[r²SCAN+rVV10] Cs2AgBiBr6 (cesium silver bismuth bromide) [Fm-3m]: ΔE for Br(s) release = 0.92 eV per Br atom, mass of bromine liberated in step 1 relative to initial sample mass = 7.5 %
[r²SCAN] MnAsO4 (manganese(III) arsenate) [P2_1/c]: volume = 9.8 Å3/atom
[HSE] CsBaF3 (cesium barium fluoride) [R3c]: calculated energy gap = 7.64 eV
[r²SCAN] fergusonite lutetium niobate: ρ_calc = 7.70 g cm⁻³, ΔE vs. competing phases = -106 meV per atom, E_coh = 7.08 eV atom⁻¹
[r²SCAN] Pb2YAgSe4 (lead yttrium silver selenide) [C2/m]: volume = 27.1 Å3/atom
[r²SCAN+U fit to orders] KPdCrF6 (potassium palladium chromium fluoride) [R3]: spin-wave bandwidth (total-energy mapping method) = 109 meV, θ_CW (fit to energies of magnetic configurations) = 202 K, D_sw (energy-mapping method) = 86 meV Å²
[r²SCAN] AgFeF4 [R-3]: ρ_calc = 5.05 g cm⁻³, E_coh = 3.92 eV atom⁻¹
[r²SCAN] YbYGa4 intermetallic [P6/mmm]: calculated energy gap = 0.00 eV